First-principles data

According to r2SCAN+rVV10, nickel-doped ZrO₂, monoclinic P21/c polymorph, 3.12% cation-site substitution, 1.56% of O sites vacant as compensation (fully relaxed Zr₃₁NiO₆₃ supercell, one special quasi-random structure) has a direction-averaged clamped-strain static permittivity of 19.4, a smallest principal component of the clamped static dielectric tensor of 16.2, an intermediate principal static κ at fixed strain of 20.3 and a highest principal component of the static clamped-strain permittivity of 21.7.

At the r2SCAN + T-matrix and Boltzmann transport level, Nb on Ge's site in zinc-blende GeSi in F-43m (ordered model, charge -1, 2 unpaired electrons, no free-carrier scattering, 1e20 defects/cm³) (remark: this method missed its lab check on dopants that give free carriers; leaves out scattering by the defect's spin or reorientation; the real, disordered material conducts heat much less well) shows a k_L (T = 300 K, boundary scattering length 20 nm) of 7.54 W/m·K, a k_L (T = 300 K, boundary scattering length 100 nm) of 15.3 W/m·K and a k_L (T = 300 K, boundary scattering length 1000 nm) of 28.1 W/m·K.

At the LAK on r2SCAN geometries level, a Zn atom (bonded to 4 O; 3.42 Å from the defect) at interstitial H (charge -1; as H on metal; nearest metals Zn at 1.8 Å, In at 1.9 Å, Ga at 2.7 Å, In at 3.2 Å and Ga at 3.2 Å) in amorphous In-Ga-Zn-O (In:Ga:Zn = 1:3:2) (remark: such values missed their lab check; a learned potential made the glass; usually not the lowest form at this charge) shows a ⁶⁷Zn quadrupole coupling C_Q (eQV_zz/h) of -23.1 MHz.

According to CCSD(T)//ωB97X-D3(BJ), the gas-phase reaction HF + cyclo[OSiH2OSiH2OSiH2OSiH2] → HOSiH2OSiH2OSiH2OSiH2F (second reactant: a molecular model of a siloxane ring of four Si; surface modeled: silica) (remark: not checked against measurements) has a ΔH_r(T = 298 K) of -36.8 kJ/mol.